First-principles data

MnNi9V2 in P4/mmm, #123 was studied in DFT-r2SCAN, where its interband ε_2 at 3 eV equals 18 and its interband ε_2 at 5 eV equals 6.2. Within DFT-r2SCAN, CaIn3Pt in I4mm, #107 is found to have an interband ε_2 at 3 eV of 14 and an interband ε_2 at 5 eV of 4.2. In8PtY2 in P4/mmm, #123 was studied in DFT-r2SCAN, where its interband ε_2 at 3 eV equals 12 and its interband ε_2 at 5 eV equals 6.2. Within DFT-r2SCAN, ordered Ta0.5Nb0.5B2 in Immm, #71 is found to have an interband ε_2 at 0.5 eV of 77, an interband ε_2 at 0.75 eV of 34, an interband ε_2 at 1 eV of 25, an interband ε_2 at 1.25 eV of 19, an interband ε_2 at 1.5 eV of 17 and an interband ε_2 at 2 eV of 18.